crystal & symmetry & method & result \\
\hline
S$_6$Si$_2$Sn & C2 & mBJ & hole effective mass (harmonic mean over directions) 1.843 m₀ \\
AgMn$_2$Ni & P4/mmm & PBE & DOS within ~0.2 eV of E$_F$ 0.643 states/eV per atom; ⟨v$_F$⟩ 3.608 10⁵ m/s; spin polarization around the Fermi energy -54.82 %; maximum site-projected spin moment 3.632 μ_B \\